Computed values

Q: What does PBEsol on HSE06 geometries give for the hydrogen-scandium pair (H_i–Sc_Al) in wurtzite aluminum nitride in P63mc (charge 0, spin 1/2, about Cs symmetry, nucleus: N with 4 Al at 1.89 to 1.93 Å and 1 H at 2.09 Å, 2.09 Å from the atom with the most spin, mean of 2 alike) (remark: this charge is never the stable one)?
A: The a_iso(¹⁴N) is 9.95 MHz, the nitrogen-14 anisotropic hyperfine parameter (A∥ − a)/2 is 3.58 MHz, the ¹⁴N NQCC is 0.24 MHz and the integrated spin magnetization in the atom's Voronoi volume is 0.067 electrons.